DFT results

* orthorhombic PtTa [Pmma], neutral Pt vacancy (site 1 of 2), 24-atom cell: DFT (r2SCAN) average outward relaxation of the first-neighbor shell around the defect -0.014 Å, maximum host-atom displacement Δr_max 0.131 Å
* rhombohedral HgS₄Zn₃ [R3m], neutral S vacancy (site 4 of 8), 48-atom cell: hybrid DFT (HSE06) theoretical maximum bandgap in the neighbourhood of the Fermi energy 1.382 eV, theoretical ε(lowest unoccupied) − ε(highest occupied) 1.382 eV
* NaAg2BiBr6 [R3]: DFT (r2SCAN) lattice parameter a 7.269 Å, cell parameter along the c axis 19.79 Å
* NaCl-type CdSe, substitutional Co on the Cd site, 1 in 16: hybrid DFT (HSE06) theoretical maximum bandgap in the neighbourhood of the Fermi energy 0.414 eV, theoretical ε(lowest unoccupied) − ε(highest occupied) 0.000 eV; vs experiment: undoped CdSe (P63mc): band gap = 1.7 eV (bulk)
* monoclinic GeN₄SiZn₂ [Pm], neutral Zn vacancy (4-fold site), 32-atom cell, from the pure elements: DFT (r2SCAN) E_form 4.54 eV
* MgMnPtRh, slab cut parallel to the (110) plane, about 9 Å thick, with Zn for the outermost Mg: DFT (r2SCAN) WF 4.63 eV
* NaY2AgSe4 [P2/m], neutral Se vacancy (next to 1 Ag, 2 Na and 3 Y), 32-atom cell: HSE12s theoretical maximum bandgap in the neighbourhood of the Fermi energy 2.325 eV, theoretical ε(lowest unoccupied) − ε(highest occupied) 2.325 eV
* orthorhombic HfSbTe [Immm], (100) surface plane, 9.6 Å film: r2SCAN+rVV10 WF 4.34 eV
* Ti2Ni [I4/mcm], neutral Ni vacancy, 24-atom cell, Ni-rich: PET-OMat-S (machine-learned potential) E_form 1.93 eV
* tetragonal Fe₂MnNZn [P4/mmm]: hybrid DFT (HSE06) theoretical band gap 0.00 eV
* orthorhombic AsBa₂BiCd [Cmc2₁], (100) surface plane, 7.1 Å film: PBEsol+D3(BJ) conduction band minimum below the vacuum level 3.28 eV
* tetragonal MgPd₄Pt₄ [I4/mmm]: DFT (r2SCAN) bulk modulus K 203 GPa
* La5YAs6 [C2/m], (010) surface, 6.4 Å film: DFT (r2SCAN) WF 3.31 eV
* trigonal AlPd₃Sc₂ [P3̄m1], (101̄0) surface plane, 11.7 Å film: r2SCAN+D3(BJ) WF 3.83 eV
* monoclinic As₂Ba₂CaCd₂MgP₂ [Cm]: DFT (r2SCAN) (remark: doubtful) conduction-band effective mass 0.36 m0
* monoclinic AlCuSeTe [Cc]: MACE-MPA-0+D3(BJ) (machine-learned potential) bulk modulus K 63 GPa